DFT results

Al replacing Zn at the 180° (10-10) DW in wurtzite-phase ZnO, the zigzag inversion boundary IDB*, charge +1, one defect per 101 Å² of wall, wall moving held flat
functional: LDA on r2SCAN+rVV10 geometries
remark: not checked against measurements; uncorrected for its images' field, which can attract the wall
ΔE‡ of the domain-wall step through the defect, easier direction: 1.437 eV
energy barrier for the domain wall to step through the defect in the harder direction: 1.586 eV
Ea for domain-wall motion past the defect (overall, easy direction): 1.708 eV
overall activation energy for the domain wall to cross the defect, harder direction: 1.709 eV

α-quartz SiO2 (P3221, #154), H interstitial
functional: DD-RSH-CAM
d_min(H–O), q = +1: 0.99 angstrom
d_min(H–Si), q = -1: 1.53 angstrom

reaction 13 Al(CH3CH(CH2)CH3)3(g) + 3 TiCl4(g) → Ti3Al(s) + 12 Al(CH3CH(CH2)CH3)2Cl(g) + 15/2 CH3CH(CH3)CH3(g) + 15/2 CH3C(CH2)CH3(g)
functional: RPBE//rev-vdW-DF2
remark: this method missed its lab check, putting depositions too far uphill
reaction energy without zero-point or thermal corrections: -4.25 eV
reaction free energy at 200 °C with each gas at 1 bar: -13.26 eV
reaction free energy at 300 °C with each gas at 1 bar: -15.06 eV
reaction free energy at 400 °C with each gas at 1 bar: -16.83 eV

the gas-phase reaction Ti(NEtMe)(OMe)3 → Ti(NEtMe)(OMe)2 + OMe
functional: PBE0-D3(BJ)
Ti-O bond length to the leaving ligand in the reactant: 1.802 angstrom
cumulative Wiberg-Mayer bond order of the leaving ligand to the remaining fragment: 0.93
k_rel (relaxed force constant) of the bond undergoing dissociation: 343 N/m
QTAIM charge of the leaving ligand in the reactant: -0.60 e
vertical bond dissociation energy, electronic energy only: 450 kJ mol⁻¹

loss of one H atom from adsorbed CH3CHCH to the surface, forming CH2CHCH* and H*, on Si-terminated TiSi2 (C54) (111)
functional: RPBE//rev-vdW-DF2
activation barrier relative to the adsorbed reactant: 1.42 eV

wurtzite BeO (P63mc, #186), H interstitial next to B at the Be position, charge -2, C1 symmetry, local vibrational mode: the 2nd highest of 3, a bend or wag of H across its bond to B
functional: r2SCAN
ω_harm: 1316 cm^-1
harmonic frequency ω with an O atom 1.57 Å away from the defect's B labeled as ¹⁸O instead of ¹⁶O: 1314 cm^-1

O-vacancy defect in an a-In-Ga-O film composition of In:Ga = 3:1 (atomic), mean over sites, Fermi level at the conduction band minimum, against ½O2
functional: HSE06 (relaxed in HSE06)
remark: a learned potential made the glass; not checked against measurements
E^f (q = +2): 2.63 eV

MoF6 on clean RuO2(110), coverage 0.85 per nm², intact
functional: r2SCAN+rVV10
remark: the slab's magnetism is unchecked; the slab's magnetism is probably much exaggerated; at best metastable, as a reacted form is lower in r2SCAN+rVV10
net atoms-in-molecules (Bader) charge on the adsorbate: -0.69 e
change in surface work function due to the adsorbate: 0.81 eV
adsorbate magnetic moment, Hirshfeld spin analysis, magnitude: 0.90 μ_B

zinc blende BAs, Zn interstitial
functional: r2SCAN with HSE06 band edges
remark: a lower state may be missing; may be too deep; only probably shallow
(+1/0) defect level above the top of the valence band: 1.65 eV
(+1/0) defect level below the bottom of the conduction band: 0.18 eV

atomic H adsorbed on Si-terminated tetragonal MoSi2(112) precovered with 7.3 O per nm², 1.24 nm² cell
functional: r2SCAN+rVV10//rev-vdW-DF2
remark: the same calculation in rev-vdW-DF2 missed its lab check on clean surfaces; the surface itself rearranges; the layer rearranges into a lower form than its reference; the layer has a lower arrangement that the search missed; may include a further rebuilding of the surface
formation energy E_f with respect to gaseous H2: -0.61 eV
adsorption energy penalty vs. the clean surface (positive = weaker binding): 0.01 eV

bare monoclinic HfO2(-111), ordered monolayer of the amine C6H7N (R-NH2 → RNH2*, R = phenyl), 2.29 molecules per nm², 1 per cell
functional: rev-vdW-DF2
remark: this kind of calculation missed its lab check; such changes were mostly too negative
Φ_coated − Φ_uncoated (step in E_vac at zero band bending): -1.23 eV

Si (Fd-3m, #227), in shear on (001) along [110], other stresses relaxed
functional: r2SCAN
relative volume change at 21% shear strain: -0.7 %
relative volume change at 24.5% shear strain: -1.1 %
relative volume change at 28% shear strain: -1.7 %
relative volume change at 29.8% shear strain: -2.2 %
relative volume change at 31.5% shear strain: -2.9 %

*AlBrI → *AlBr + *I on the Al/Sc-terminated Al3Sc(111) facet
functional: r2SCAN+rVV10//rev-vdW-DF2
remark: the same calculation in rev-vdW-DF2 missed its lab check
activation barrier relative to the adsorbed reactant: 0.05 eV

a-InGaZnO4 obtained at a quenching rate of 270 K ps⁻¹, Zn atom (bonded to 3 O; to 4 O without the defect; 1.75 Å from the defect) at an O vacancy (charge 0; the missing O was bonded to 1 In, 1 Ga and 2 Zn; nearest metals In at 1.6 Å, Zn at 1.8 Å, Ga at 2.3 Å, Zn at 2.8 Å and Ga at 3.4 Å)
functional: r2SCAN
remark: such values missed their lab check; a learned potential made the glass
⁶⁷Zn NMR quadrupolar coupling parameter C_Q: -23.4 MHz
EFG tensor asymmetry: 0.26

SiCl3F adsorbed on the Si-terminated TaSi2(10-12) surface
functional: rev-vdW-DF2
zero-point energy change on adsorption (ΔZPE): 0.02 eV
net QTAIM charge on the adsorbate: -0.04 e
ΔΦ (after minus before adsorption) at one adsorbate per 1.53 nm²: 0.06 eV
highest-frequency harmonic mode of the adsorbate: 900 cm^-1

In-Ga-O in the amorphous phase (In:Ga at. ratio 2:1), O atom (bonded to 3 In and 1 Ga at 2.07 to 2.27 Å), defect-free, quenched sample 2
functional: LAK on r2SCAN geometries
remark: such values missed their lab check; a learned potential made the glass
¹⁷O C_Q: -3.17 MHz